{"formula": "ordered AlP0.5Sb0.5", "sg": "#115", "case": "-1.2% uniaxial strain along [110]", "xc": "DFT (PBEsol)", "energy relative to the unstrained cell [meV/atom]": 0.735, "uniaxial stress, positive in tension [GPa]": -0.769}
{"formula": "AlBN2", "sg": "#156", "case": "+2.4% biaxial strain in the (10-10) plane, other dimensions held", "xc": "AM05", "energy relative to the unstrained cell [meV/atom]": 18.42, "mean in-plane stress, positive in tension [GPa]": 14.08}
{"formula": "AlAs", "case": "+1.5% uniaxial strain along [001]", "xc": "LAK", "energy relative to the unstrained cell [meV/atom]": 1.450, "uniaxial stress, positive in tension [GPa]": 1.343}
{"formula": "anatase TiO2", "sg": "I41/amd", "case": "+1% biaxial strain in the (001) plane", "xc": "Buckingham (force field)", "energy relative to the unstrained cell [meV/atom]": 2.963, "mean in-plane stress, positive in tension [GPa]": 4.131}